We ran r2SCAN+rVV10 on alpha-BeCl2 (at T = 300 K) and found that its wavenumber below which vibrational modes carry 50% of the heat current is 106 cm-1 and its wavenumber below which vibrational modes carry 90% of the heat current is 237 cm-1.